Calculated properties

compound; symmetry; functional; remark; result
SrFe(AsO4)2; C2/m; r2SCAN+U shifted to the HSE06 gap; -; "calculated offset of the absorption onset above the band gap 0.04 eV; optical absorption edge at 10 μm⁻¹ (direct transitions only) 2.19 eV; α at 589 nm (direct transitions only) 6.2 per μm; limiting efficiency of a 0.5-micrometre-thick solar cell based on the direct absorption spectrum 28.1 %"
Na3Fe2O6; C2; r2SCAN+U shifted to the HSE06 gap; -; "calculated offset of the absorption onset above the band gap 0.01 eV; optical absorption edge at 10 μm⁻¹ (direct transitions only) 2.18 eV; α at 589 nm (direct transitions only) 4.9 per μm; limiting efficiency of a 0.5-micrometre-thick solar cell based on the direct absorption spectrum 22.2 %"
sodium yttrium neptunium selenide Na4YNp3Se8; R-3m; r2SCAN+rVV10 shifted to the HSE06 gap; -; "calculated offset of the absorption onset above the band gap 0.24 eV; optical absorption edge at 10 μm⁻¹ (direct transitions only) 2.20 eV; α at 589 nm (direct transitions only) 8.1 per μm; limiting efficiency of a 0.5-micrometre-thick solar cell based on the direct absorption spectrum 23.7 %"
barium magnesium phosphide BaMg2P2; P-3m1; r2SCAN+rVV10 shifted to the HSE06 gap; -; "calculated offset of the absorption onset above the band gap 0.71 eV; optical absorption edge at 10 μm⁻¹ (direct transitions only) 2.54 eV; α at 589 nm (direct transitions only) 0.00 per μm; limiting efficiency of a 0.5-micrometre-thick solar cell based on the direct absorption spectrum 8.4 %"
silver copper titanium sulfide Ag2Cu2TiS4; I-42m; r2SCAN shifted to the HSE06 gap; -; "calculated offset of the absorption onset above the band gap 0.29 eV; optical absorption edge at 10 μm⁻¹ (direct transitions only) 2.94 eV; α at 589 nm (direct transitions only) 0.00 per μm; limiting efficiency of a 0.5-micrometre-thick solar cell based on the direct absorption spectrum 6.3 %"
lead tin iodide PbSnI4; C2/m; r2SCAN+rVV10 shifted to the HSE06 gap; -; "calculated offset of the absorption onset above the band gap 0.28 eV; optical absorption edge at 10 μm⁻¹ (direct transitions only) 3.30 eV; α at 589 nm (direct transitions only) 0.00 per μm; limiting efficiency of a 0.5-micrometre-thick solar cell based on the direct absorption spectrum 7.6 %"
thallium magnesium manganese chloride TlMgMnCl6; P-3; r2SCAN+U+rVV10 shifted to the HSE06 gap; -; "calculated offset of the absorption onset above the band gap 0.21 eV; optical absorption edge at 10 μm⁻¹ (direct transitions only) 1.85 eV; α at 589 nm (direct transitions only) 19 per μm; limiting efficiency of a 0.5-micrometre-thick solar cell based on the direct absorption spectrum 21.8 %"
potassium lanthanum protactinium selenide K2La2PaSe6; C2/m; r2SCAN+rVV10 shifted to the HSE06 gap; -; "calculated offset of the absorption onset above the band gap 0.01 eV; optical absorption edge at 10 μm⁻¹ (direct transitions only) 4.32 eV; α at 589 nm (direct transitions only) 0.00 per μm; limiting efficiency of a 0.5-micrometre-thick solar cell based on the direct absorption spectrum 13.5 %"
CrNpSe4; P2/m; r2SCAN+rVV10 shifted to the HSE06 gap; -; "calculated offset of the absorption onset above the band gap 0.30 eV; optical absorption edge at 10 μm⁻¹ (direct transitions only) 1.59 eV; α at 589 nm (direct transitions only) 26 per μm; limiting efficiency of a 0.5-micrometre-thick solar cell based on the direct absorption spectrum 22.7 %"
AlPo; P6_3/mmc; r2SCAN+rVV10 shifted to the HSE06 gap; -; "calculated offset of the absorption onset above the band gap 0.69 eV; optical absorption edge at 10 μm⁻¹ (direct transitions only) 2.62 eV; α at 589 nm (direct transitions only) 2.2 per μm; limiting efficiency of a 0.5-micrometre-thick solar cell based on the direct absorption spectrum 21.2 %"
KCaPSe4; P2_1/m; r2SCAN+rVV10 shifted to the HSE06 gap; -; "calculated offset of the absorption onset above the band gap 0.45 eV; optical absorption edge at 10 μm⁻¹ (direct transitions only) 3.50 eV; α at 589 nm (direct transitions only) 0.00 per μm; limiting efficiency of a 0.5-micrometre-thick solar cell based on the direct absorption spectrum 5.4 %"
magnesium iridium thallium hydride MgIrTlH6; P312; r2SCAN shifted to the HSE06 gap; -; "calculated offset of the absorption onset above the band gap 1.15 eV; optical absorption edge at 10 μm⁻¹ (direct transitions only) 4.25 eV; α at 589 nm (direct transitions only) 0.00 per μm; limiting efficiency of a 0.5-micrometre-thick solar cell based on the direct absorption spectrum 0.7 %"
GeTe; Pnma; r2SCAN+rVV10 shifted to the HSE06 gap; -; "calculated offset of the absorption onset above the band gap 0.65 eV; optical absorption edge at 10 μm⁻¹ (direct transitions only) 1.62 eV; α at 589 nm (direct transitions only) 31 per μm; limiting efficiency of a 0.5-micrometre-thick solar cell based on the direct absorption spectrum 10.5 %"
KNd2CuS4; Cmcm; r2SCAN shifted to the HSE06 gap; 4f levels left out; "calculated offset of the absorption onset above the band gap 0.54 eV; optical absorption edge at 10 μm⁻¹ (direct transitions only) 3.47 eV; α at 589 nm (direct transitions only) 0.91 per μm; limiting efficiency of a 0.5-micrometre-thick solar cell based on the direct absorption spectrum 12.3 %"
La2CuRhO6; R-3; r2SCAN shifted to the HSE06 gap; -; "calculated offset of the absorption onset above the band gap 0.24 eV; optical absorption edge at 10 μm⁻¹ (direct transitions only) 1.10 eV; α at 589 nm (direct transitions only) 37 per μm; limiting efficiency of a 0.5-micrometre-thick solar cell based on the direct absorption spectrum 21.1 %"
MoSeS; P-3m1; r2SCAN+rVV10 shifted to the HSE06 gap; -; "calculated offset of the absorption onset above the band gap 0.70 eV; optical absorption edge at 10 μm⁻¹ (direct transitions only) 2.09 eV; limiting efficiency of a 0.5-micrometre-thick solar cell based on the direct absorption spectrum 13.4 %"